Computed values

Task: estimate the r²SCAN result for PuSi2 in Cmmm.
Answer: density of states within about 0.4 eV of the Fermi level 0.955 states/eV per atom and largest spin moment on one atom 5.132 μB

Task: estimate the r²SCAN result for Fe₅Si₇ in I4mm (-1% biaxial strain in the (001) plane).
Answer: density of states within about 0.4 eV of the Fermi level 0.501 states/eV per atom, spin polarisation near the Fermi level -58.95 % and largest spin moment on one atom 1.431 μB